[LDA] Li3AuCl4 in R3m: electron effective mass = 0.60 m_e
[HSE06] CaZrHf2O7 in C2: electron effective mass = 0.50 m_e
[optB88-vdW] LaInSe2 in Pmn2_1: electron effective mass = 0.54 m_e
[PBEsol+D3] Ca2Bi2AlBO8 in Cm: electron effective mass = 0.50 m_e
[r2SCAN] elpasolite Cs2NaLuBr6 in Fm-3m: electron effective mass = 1.12 m_e
[PBEsol] Mg4ZnCdS6 in C2/m (remark: doubtful): electron effective mass = 0.32 m_e
[PBEsol] Na2SrSnS4 in I-42m: electron effective mass = 0.34 m_e
[r2SCAN] CdGa2GeAs4 in I-42m: electron effective mass = 0.03 m_e
[r2SCAN] TlZnF3 in Pm-3m: electron effective mass = 0.52 m_e
[PBEsol] BaSr2O3 in Cmcm: electron effective mass = 0.70 m_e
[MVS] LiTaIrIn in F-43m: electron effective mass = 0.49 m_e
[LDA] ZrW2O8 (zirconium tungstate) in P-3m1: electron effective mass = 0.73 m_e